Calculated properties

## IrPtSc₂ [P4/mmm], (1 0 2)-oriented surface, top layer IrPtSc2, then IrPtSc2
r2SCAN meta-GGA results
work function φ: 3.90 eV

## cesium hexafluorozirconate (Cs₂ZrF₆) [P-3m1], Fᵢ center
HSE06 hybrid DFT results
ε(+1/0) − Ev: 1.00 eV
Ec − ε(+1/0): 8.21 eV
ε(0/−1) − Ev: 2.82 eV
Ec − ε(0/−1): 6.39 eV

## barium calcium tungstate (Ba₂CaWO₆) [I4/m], Hᵢ center
r²SCAN with HSE06 band edges results
remark: further charges may be stable
ε(+1/0) − Ev: 3.73 eV
Ec − ε(+1/0): 0.60 eV

## BaGa₂O₈Si₂ [C2/c], (1 1 -1)-oriented surface, top layer GaSi, then 2 O
r2SCAN meta-GGA results
surface energy per unit area: 1.01 J/m2